Computed values

When Ir2SnSi (Pmmn) is calculated with DFT-r2SCAN, the density ρ is 13.15 g/cm³, the formation energy with respect to competing phases is 2 meV/atom, the cohesive energy (E_coh) is 6.08 eV atom⁻¹ and the Fermi-level density of states is 0.25 per eV per atom.
When YPtGa3 intermetallic (No. 107) is calculated with DFT-r2SCAN, the density ρ is 8.74 g/cm³, the formation energy with respect to competing phases is 13 meV/atom, the cohesive energy (E_coh) is 4.49 eV atom⁻¹ and the Fermi-level density of states is 0.38 per eV per atom.
We ran DFT-r2SCAN on Fe4Co5 intermetallic (No. 139) and found that its density ρ is 8.47 g/cm³, its formation energy with respect to competing phases is 53 meV/atom, its cohesive energy (E_coh) is 4.83 eV atom⁻¹ and its Fermi-level density of states is 0.60 per eV per atom.
When Mg2ZnS3 (Cc) is calculated with r²SCAN+rVV10, the density ρ is 2.71 g/cm³, the formation energy with respect to competing phases is 50 meV/atom and the cohesive energy (E_coh) is 3.83 eV atom⁻¹.